First-principles data

Mn1 S6 Sc3 in R3, #146, titanium replacing scandium (site 1 of 3), 1 in 9 by r2SCAN -> ΔE_sub 0.88 eV
Hf1 Nb2 P1 in Cmcm, #63, molybdenum replacing hafnium, 1 in 6 by AM05 (remark: doubtful: it includes the strain energy of another functional's geometry) -> ΔE_sub 1.46 eV